Computed values

formula & case & method & remark & result \\
\hline
the reaction cyclo[CH2CH2CH2CHCHCH]* → chd* + H* on Ru(0001) & chd: 1,3-cyclohexadiene & r2SCAN+rVV10//rev-vdW-DF2 & not checked against measurements & reaction energy for separately adsorbed reactants and products -0.34 eV \\
dissociation of H from adsorbed SiH3OC(CH3)(CHC(CH3)(O)), leaving SiH2OC(CH3)(CHC(CH3)(O))* with H* also adsorbed, on the Co/Si-terminated (110) facet of CoSi2 & - & r2SCAN+rVV10//rev-vdW-DF2 & not checked against measurements; a lower, chelated state may have been missed & reaction energy for separately adsorbed reactants and products -1.49 eV \\
H-terminated Si(001)-(2×1) under −1.5% in-plane strain & reaction H* + H* → H2(g) (recombinative desorption) at neighbouring atoms of two dimers in one row (Si-H and Si-H), 2.29 nm² cell & HSE06-D3(BJ)//r2SCAN+rVV10 & not checked against measurements & net reaction energy to the desorbed, separated products 2.35 eV; ΔE_rxn (adsorbed products, before desorption) 2.27 eV; product desorption energy 0.08 eV \\
a-SiO2 with a surface OH coverage of 4.1 per nm² & reaction O-H* + Hf(NMe2)4 → O-Hf(NMe2)3* + HNMe2 (Hf(NMe2)4 = tetrakis(dimethylamido)hafnium) at a full inhibitor layer of 2,2,6,6-tetramethyl-3,5-heptanedione (enol) (bound by Hthd + OH* → C11H19O2* + H2O; 1.4 per nm²), 1.45 nm² cell & optB88-vdW//r2SCAN+rVV10 & not checked against measurements; one patch of a glass that a learned potential made; the reference layer relaxed to a lower form; the slab has a lower form & adsorbed-product state energy with respect to the isolated reactants -0.85 eV; reaction energy including product desorption, relative to the separated reactants -0.82 eV \\
reaction Mo(CH3C(CH2)(CH3)N)((CH3)3CN)* → Mo((CH3)3CN)* + CH3C(CH2)(CH3)N* on Si-terminated Mo3Si(110) & - & RPBE//rev-vdW-DF2 & this method puts whole depositions too far uphill & reaction energy for separately adsorbed reactants and products 0.24 eV \\
elementary step (CH3)2NNH2* → N(CH3)2* + NH2* on Ir(111) at an F precoverage of 9.7 nm⁻² & 1.03 nm² cell & RPBE//rev-vdW-DF2 & not checked against measurements & reaction energy for separately adsorbed reactants and products -0.17 eV \\
dissociation of adsorbed CH3CH2CH2 into adsorbed CH3CH2CH and an adsorbed H atom on Al-terminated γ-TiAl(110) & - & r2SCAN+rVV10//rev-vdW-DF2 & not checked against measurements; the slab's lower magnetic state isn't used & reaction energy for separately adsorbed reactants and products -0.68 eV \\
clean m-HfO2(001) & etch step (*Cl)3(*O)(*OH)HfCl → the surface without it + HfCl4(g) (HfCl4 leaving; once the site has reacted with 4 HCl), 1.06 nm² cell & RPBE//r2SCAN+rVV10 & not checked against measurements; it's only for a move to another site; the surface is metastable, as it has a lower form & surface reaction energy before product desorption -2.19 eV \\
step from cyclo[CCHCHCHCH]* and O* (initial state) to cyclo[CCCHCHCH]* and OH* (final state) on the Mo(110) facet & - & r2SCAN+rVV10//rev-vdW-DF2 & not checked against measurements & reaction energy for separately adsorbed reactants and products 0.56 eV \\
amorphous Si3N4, surface groups: 4.3 NH2/nm² + 4.3 NH/nm² & reaction N-H* + SiMe2(nOct)(NMe2) → N-SiMe2(nOct)* + HNMe2 (SiMe2(nOct)(NMe2) = (dimethylamino)dimethyl(octyl)silane), 2.33 nm² cell & ωB97M-V//r2SCAN+rVV10 & not checked against measurements; its edge-sharing tetrahedra may be unusually reactive; one patch of a glass that a learned potential made; the slab has a lower form & adsorbed-product state energy with respect to the isolated reactants -1.57 eV; reaction energy including product desorption, relative to the separated reactants -0.95 eV; by-product desorption energy 0.62 eV \\
dissociation of adsorbed CH3NH2 into adsorbed CH2NH2 and H on the Hf/N-terminated HfN(100) surface & - & r2SCAN+rVV10//rev-vdW-DF2 & not checked against measurements; the program warned about an electronic state & reaction energy for separately adsorbed reactants and products -0.39 eV \\
loss of one H atom from adsorbed CH3C(CH3)N to the surface, forming CH3C(CH2)N* and H*, on Si-terminated NiSi2(111) & - & r2SCAN+rVV10//rev-vdW-DF2 & not checked against measurements & reaction energy for separately adsorbed reactants and products -0.15 eV \\
fragmentation (CH3)3CN(a) → CH3C(CH3)N(a) + CH3(a) on (10-11)-oriented ε-TaN with nitrogen termination & - & optB88-vdW//rev-vdW-DF2 & not checked against measurements & reaction energy for separately adsorbed reactants and products -0.17 eV \\
bare WC(0001), ending in W & etch step XeF2(g) → F (on 1 W) + XeF (on 3 W) (XeF2 breaking its Xe-F bond), 0.88 nm² cell & rev-vdW-DF2//r2SCAN+rVV10 & not checked against measurements & E(product) − E(separated reactants) -3.01 eV \\
the reaction CH2CNHCH* → CH2CNHC* + H* on Rh(111) & - & RPBE//rev-vdW-DF2 & not checked against measurements & reaction energy for separately adsorbed reactants and products 0.32 eV \\
clean Cu(111) & reaction Ru(tmm)(CO)3 → Ru(CO)3* + tmm* (Ru(tmm)(CO)3 = tricarbonyl(trimethylenemethane)ruthenium) at a full inhibitor layer of aniline (bound by aniline → C6H6N* + ½ H2; 5.4 per nm²), less one molecule per cell,, 1.48 nm² cell & rev-vdW-DF2//r2SCAN+rVV10 & not checked against measurements & adsorbed-product state energy with respect to the isolated reactants 1.71 eV \\